{"compound": "Cd₂Zn₄Mo", "space_group": "I4/mmm, #139", "method": "optB86b-vdW", "calculated bandgap energy [eV]": 0.0}
{"compound": "IrFe₆Nb", "space_group": "P4/mmm, #123", "method": "r2SCAN+SOC", "calculated bandgap energy [eV]": 0.0}
{"compound": "Sn₃CGe₂", "space_group": "P4̄m2, #115", "method": "hybrid DFT (HSE06)", "calculated bandgap energy [eV]": 0.0}
{"compound": "Ga₃In₅Se₈", "space_group": "P3m1, #156", "method": "HSE06@PBE", "calculated bandgap energy [eV]": 1.1}
{"compound": "Hg₂Ge₂Sb₃P", "space_group": "C2, #5", "method": "r2SCAN-L", "calculated bandgap energy [eV]": 0.0}
{"compound": "Ga₄Rh₂Mn", "space_group": "P4/mmm, #123", "method": "DFT (PBEsol)", "calculated bandgap energy [eV]": 0.0}
{"compound": "C₃Br₃N₃", "space_group": "C2/c, #15", "method": "r2SCAN+D3(BJ)", "calculated bandgap energy [eV]": 3.7}
{"compound": "Sn6SiGe3", "space_group": "Imm2", "method": "HSE12", "calculated bandgap energy [eV]": 0.0}
{"compound": "SnNiCuAg", "space_group": "Pmmm, #47", "system": "on the lattice of AgCuPdSn", "method": "vdW-DF2", "calculated bandgap energy [eV]": 0.0}
{"compound": "CuAgRuCo", "space_group": "Pmm2, #25", "method": "HSE12s", "remark": "doubtful: it relaxed to a cell whose proportions differ from the given one's by over 8%", "calculated bandgap energy [eV]": 0.0}
{"compound": "HgAg₂SiSTe₃", "space_group": "Cm, #8", "method": "B3PW91", "calculated bandgap energy [eV]": 1.5}
{"compound": "DyHO₂", "space_group": "P2₁/m, #11", "method": "hybrid DFT (HSE06)", "remark": "doubtful", "calculated bandgap energy [eV]": 5.1}
{"compound": "Fe₆MgAs₄", "space_group": "P6̄m2, #187", "method": "AM05", "calculated bandgap energy [eV]": 0.0}
{"compound": "Zn₄NaAs₃", "space_group": "R3̄m, #166", "system": "+0.8% uniaxial strain along [11-20]", "method": "DFT (PBEsol)", "calculated bandgap energy [eV]": 0.0}
{"compound": "YLaO₃", "space_group": "Imma, #74", "system": "-2% biaxial strain in the (100) plane", "method": "DFT (r2SCAN)", "calculated bandgap energy [eV]": 4.5}
{"compound": "MgF₂", "space_group": "Cmce, #64", "expt.": "MgF2 (P42/mnm): band gap = 12.2 eV", "method": "GLLB-SC", "calculated bandgap energy [eV]": 12.7}
{"compound": "MgLi₂Cl₂Br₂", "space_group": "Cmmm, #65", "method": "vdW-DF2", "calculated bandgap energy [eV]": 4.7}
{"compound": "Sn₂Ti₂S₇Se", "space_group": "P3m1, #156", "system": "on the lattice of Hf2Sn2S7Se", "method": "HSE06+D3", "calculated bandgap energy [eV]": 1.1}
{"compound": "PbSiO₃", "space_group": "P2/c, #13", "method": "SCAN+rVV10", "calculated bandgap energy [eV]": 3.3}
{"compound": "Pd₃Pt", "space_group": "Cmmm, #65", "method": "PBEsol+SOC", "calculated bandgap energy [eV]": 0.0}
{"compound": "beta′-Cu₄Ti", "system": "+4.5% biaxial strain in the (001) plane", "method": "hybrid DFT (HSE06)", "calculated bandgap energy [eV]": 0.0}
{"compound": "W4Ag", "space_group": "I4/m", "method": "HISS", "calculated bandgap energy [eV]": 0.0}
{"compound": "CuCsBr₂", "space_group": "P4/nmm, #129", "method": "mTASK", "calculated bandgap energy [eV]": 2.1}
{"compound": "GaRuMg₂", "space_group": "P6₃/mmc, #194", "method": "PBEsol+DMFT", "calculated bandgap energy [eV]": 0.0}